Simulation summary

formula & symmetry & method & remark & enthalpy of mixing ΔH$_{mix}$ from the Imm2 end members Be$_2$Zn$_3$O$_5$ and Be$_2$Mg$_3$O$_5$ [meV/atom] \\
\hline
orthorhombic ZnMg$_2$Be$_2$O$_5$ & Imm2, orthorhombic & LAK & doubtful: it includes the strain energy of another functional's geometry & -5.102 \\